First-principles data

Q: What does r2SCAN give for InAlP₂ (I4̄2d)?
A: The mean α_L (100 K) is 0.6 ppm/°C, the mean α_L (200 K) is 3.1 ppm/°C, the mean α_L (300 K) is 4.3 ppm/°C, the mean α_L (400 K) is 4.8 ppm/°C, the mean α_L (500 K) is 5.0 ppm/°C and the mean α_L (700 K) is 5.3 ppm/°C.

Q: What does r²SCAN+U+rVV10 give for Al₂VCl₈ (C2/c)?
A: The vibrational contribution to the free energy at 50 K is 40 meV atom⁻¹, the vibrational contribution to the free energy at 100 K is 35 meV atom⁻¹, the vibrational contribution to the free energy at 200 K is 17 meV atom⁻¹, the vibrational contribution to the free energy at 298 K is -11 meV atom⁻¹, the vibrational contribution to the free energy at 600 K is -139 meV atom⁻¹ and the vibrational contribution to the free energy at 1000 K is -367 meV atom⁻¹.

Task: estimate the r²SCAN+U result for MgInVO4 (P4122).
Answer: vibrational contribution to the free energy at 50 K 69 meV atom⁻¹, vibrational contribution to the free energy at 100 K 68 meV atom⁻¹, vibrational contribution to the free energy at 200 K 61 meV atom⁻¹, vibrational contribution to the free energy at 298 K 47 meV atom⁻¹, vibrational contribution to the free energy at 600 K -32 meV atom⁻¹ and vibrational contribution to the free energy at 1000 K -192 meV atom⁻¹

Q: What does r2SCAN give for Nb₂O₃ (C2/c) (remark: may be too low, without LO-TO splitting)?
A: The ω_max is 619 cm⁻¹.